clean Si(001)-(2×1) surface, band of the wag of SiH2 bonded to C and Ge (mixed with the rock of CH3 bonded to Si; Si-C stretch of CH3 bonded to Si; one mode per cell) at the reacting site after the step SiH3CH3(g) → SiH2CH3* + H* (at neighbouring atoms of two dimers in one row (bare Ge and bare Ge)), 2.4 nm² cell by r2SCAN+rVV10 (remark: not checked against measurements; the product may have lower forms) → absolute IR intensity A per cell (E-field perpendicular to the surface) 4.9 km/mol
P-4m2 GaAlAs$_2$ doped with 1.4×10²¹ cm⁻³ Te (6.25% of the As sites), ordered alloy, periodic array of neutral dopants, at the undoped r2SCAN lattice, no spin-orbit coupling by r2SCAN meta-GGA (remark: the same calculation in HSE06 missed its lab check) → theoretical host band gap change from the same number of free electrons alone (jellium countercharge, no dopant atoms) -0.006 eV
α-cristobalite SiO2(101) with 4.9 single silanols per nm², O atom (in C3H9O4Si; bonded to 2 O) of the adsorbed product of the step O-SiHMe(OEt)* + O3 → O-SiH(OEt)(OOOMe)* (earlier: SiHMe(OEt)2 binds at O-H and loses OEt as EtOH), coverage 0.61 per nm² by r2SCAN on r2SCAN+rVV10 geometries (remark: the product may have lower forms) → net Bader charge of the oxygen atom in the ground state -0.07 e
4H-SiC, F$_{i}$-V$_{Si}$ complex, 4H polytype, charge -3, on the Si site with 4 C at 1.88 to 1.89 Å by r2SCAN meta-GGA (remark: such values missed their lab check) → Si 2p ΔBE (initial state, defective minus perfect crystal, 2-atom average at 3.6 Å from the defect center) -1.54 eV, initial-state chemical shift of the silicon 2p binding energy for one atom 3.7 Å from the centre of the defect, referenced to the perfect lattice -1.56 eV
fluorine substituting for oxygen in amorphous indium gallium zinc oxide (In:Ga:Zn = 1:1:2), at an O site originally bonded to In at 2.04 Å, Zn at 2.07 Å, Zn at 2.10 Å, In at 2.17 Å by DD-PBE0 (remark: a learned potential made the glass; not checked against measurements; one site in one model; one of its charges may have a lower form) → (+1/−1) level's depth below the conduction band minimum 0.07 eV
free-standing (111) slab of polar orthorhombic (Pca21) HfO$_2$ with 6 cation layers, polar axis c, 1×2 cell, with 2 × (OH⁻ added on the positive face and H⁺ added on the negative face), doped with 1 Si for Hf per 90 Å² cell, dopants in the middle layers by r2SCAN on r2SCAN+rVV10 geometries (remark: not checked against measurements; sensitive to the arrangement of H; its sign can depend on which middle layer the dopants took) → vacuum-level step change ΔΔE_vac (doped minus undoped, positive minus negative side of the polarisation) -0.11 eV
the aqueous cleavage of the Si-O bond of SiF3-OGa(OH)2(H2O) (a cluster model of a silicate of Ga) by OH⁻, 3 further explicit waters, etchant at 1 mol/L, associative path by r2SCAN-D4/SMD//B3LYP-D4 (remark: this method missed its lab check; includes the metal's uptake of water; the metal may hold too few waters; forms with a further bridge, which can be much lower, were left out) → Gibbs energy ΔG at 25 °C of the third intermediate (an adduct) referenced to infinitely separated reactants -75.1 kJ/mol, relative Gibbs energy of the post-reaction complex (25 °C, separated reactants as zero) -74.7 kJ/mol
Ge(111), with one H on each top Ge atom, etch step (*Ge)GeH2F + H(g) → *Ge• + GeH3F(g) (H• breaking the last Ge-Ge back bond), 1.25 nm² cell by transition-state theory on rev-vdW-DF2//r2SCAN+rVV10 (remark: r2SCAN+rVV10 missed its lab check on barriers; semilocal DFT tends to lower or remove radicals' barriers) → log10 of the rate in s⁻¹ at which a free site reacts over the barrier with the gas at 1 Torr, 25 °C 5.5, log10 of the rate in s⁻¹ at which a free site reacts over the barrier with the gas at 1 Torr, 250 °C 5.4, log10 of the rate in s⁻¹ at which a free site reacts over the barrier with the gas at 1 Torr, 600 °C 5.4
monoclinic HfO$_2$, Al$_{Hf}$-Al$_{Hf}$ complex, net spin 2 μB at charge +2 and 1 μB at charge +1 by DD-r2SCAN + one-dimensional multiphonon theory with HSE06 coupling (remark: the same atoms are lower as another defect; the host also self-traps holes; from an extrapolated curve; such values missed their lab check badly, and real capture can be far faster) → hole capture cross-section σ$_p$ at 300 K via direct multiphonon emission, defect charge q = +1 before capture 1.8e-17 cm²
gallium zinc oxide (amorphous, 1 Ga per 2 Zn), O atom (bonded to 2 Ga and 1 Zn; 3.13 Å from the defect) at interstitial H (charge -1; as H on metal; nearest metals Zn at 1.6 Å, Zn at 2.0 Å, Zn at 2.7 Å, Zn at 2.9 Å and Zn at 3.0 Å) by r2SCAN meta-GGA (remark: not checked against measurements; a learned potential made the glass; usually not the lowest form at this charge; includes a lasting rearrangement of the glass; without the cell's charged background, about 0.2 eV higher per unit of positive charge; with the core hole its sign may differ) → ΔE$_B$(O 1s, initial state) with respect to the pristine-film O average 0.07 eV, defect-induced initial-state shift in the O 1s binding energy of the same atom 0.12 eV
a shorted capacitor of wurtzite ZnO (0001) between Ti(0001) electrodes, 8 cation planes thick, hcp Ti strained to fit the film, single domain by LDA on r2SCAN+rVV10 geometries (remark: the same calculation in HSE06 missed its lab check; an electrode reconstructed; an interface reacted; carriers spilled into the film in r2SCAN+rVV10, so barriers and fields reflect a pinned band edge, not the interface) → E$_C$ − E$_F$ at the interface that the polarisation points away from -0.92 eV, conduction-band offset from the electrode Fermi level (P toward the interface) -0.42 eV, hole injection barrier at the electrode from which the polarization points away 1.67 eV, depth of the valence-band maximum below the electrode Fermi level (P toward the interface) 1.18 eV
adsorbed Fe cluster of size n = 6 on Ag(111), lowest form found, unreacted with the surface by r2SCAN+rVV10 (remark: this method missed its lab check) → energy gain per atom on clustering of isolated adatoms (positive if clustering is favorable) 0.95 eV, ΔE for detaching one adatom to infinite separation on the surface 1.13 eV, formation energy per atom relative to the bulk metal 1.51 eV, per-atom atomisation energy of the adsorbed cluster into gas-phase atoms, leaving the clean slab 3.37 eV, E_4 + E_2 − E$_N$ (adsorbed clusters, N the total number of atoms) 2.20 eV, E_3 + E_3 − E$_N$ (adsorbed clusters, N the total number of atoms) 1.83 eV
a-In–Ga–Zn–O with cation ratio In:Ga:Zn = 4:2:3, In atom (with a share of the trapped electrons; neighbours O at 2.16, 2.19, 2.24 and 2.24 Å; nearest metal In at 3.16 Å; 1.96 Å from the defect) at an O vacancy holding one H (charge -1; as H on metal; the missing O was bonded to 3 In and 1 Zn; nearest metals In at 2.0 Å, In at 2.0 Å, Zn at 2.3 Å, In at 2.7 Å and Zn at 3.2 Å) by HSE06 on r2SCAN geometries (remark: such values missed their lab check, which had only other elements; a learned potential made the glass; it may ionize in a larger cell; metals trap two of the electrons, and in HSE06 such forms are almost never as stable as charge +1) → ¹¹⁵In C_Q 295 MHz, quadrupolar asymmetry 0.25
surface reaction CH$_2$C(O)CCHC_ads → CHC(O)CCHC_ads + H_ads on single-crystal Ir(100) by r2SCAN+rVV10//rev-vdW-DF2 (remark: not checked against measurements) → ΔE of reaction with adsorbates at infinite separation -0.43 eV
Ta (P42/mnm), Be migration by the interstitial mechanism by optB86b-vdW on r2SCAN geometries (remark: not checked against measurements; activation energies built on it missed their lab check) → migration barrier in all three dimensions 0.89 eV
indium zinc oxide (amorphous, 2 In per 1 Zn), O atom (bonded to 2 In and 2 Zn; 3.06 Å from the defect) at interstitial H (charge -1; as H on metal; nearest metals Zn at 1.6 Å, Zn at 2.2 Å, Zn at 2.7 Å, In at 2.8 Å and Zn at 3.0 Å) by LAK on r2SCAN geometries (remark: such values missed their lab check; a learned potential made the glass; usually not the lowest form at this charge; includes a lasting rearrangement of the glass) → ¹⁷O quadrupolar coupling constant C_Q 2.59 MHz